formula & symmetry & case & method & remark & result \\
\hline
IrCu$_{2}$ (0001) surface & P-3m1 & t$_{film}$ = 12.6 Å & WC & doubtful: it includes the strain energy of another functional's geometry & specific surface energy 1.95 J m-2 \\
GaO & Immm & - & DFT-HSE06 & - & calculated energy band gap 3.02 eV \\